Crystal, Space group, Case, Method, Remark, Result
La4Cu2O, I4/mmm, "(100) surface, 7.4 Å film", BLYP, -, density of states within about 0.2 eV of the Fermi level 1.355 states/eV per atom
Ir4Al, -, "(100) film, about 9 Å thick ({310} on the underlying cubic axes), with Cu for the outermost Ir", HSE, -, density of states within about 0.2 eV of the Fermi level 0.519 states/eV per atom
SrLaNiO4, I4mm, -, GGA-PBEsol, -, density of states within about 0.2 eV of the Fermi level 0.164 states/eV per atom; spin polarisation near the Fermi level 1.40 %; largest spin moment on one atom 0.185 μB
NbMoN (niobium molybdenum nitride), #129, -, TM, -, density of states within about 0.2 eV of the Fermi level 0.301 states/eV per atom
Ba2Sr6Au, Fm-3m, "(111) surface, 14.1 Å film", HSE03, doubtful, density of states within about 0.2 eV of the Fermi level 1.144 states/eV per atom
Hf-Pd-Cu-Ga compound HfPdCuGa, #216, "(110) slab, d_slab = 8.8 Å", r²SCAN, -, density of states within about 0.2 eV of the Fermi level 0.568 states/eV per atom
Nb-Cu compound Nb₅Cu, #123, "(110) slab, d_slab = 9.3 Å", HSE, -, density of states within about 0.2 eV of the Fermi level 0.701 states/eV per atom
Y-Co-Zn compound Y₂Co₂Zn, #71, "(100) slab, d_slab = 8.1 Å", N12, -, density of states within about 0.2 eV of the Fermi level 0.910 states/eV per atom